We ran vdW-DF on BaVAsO6 (P312) (remark: doubtful: it includes the strain energy of another functional's geometry) and found that its energy of formation is -2.1 eV per atom. When RbYbO2 (R-3m) is calculated with MACE-MPA-0 (machine-learned potential), the energy of formation is -2.0 eV per atom.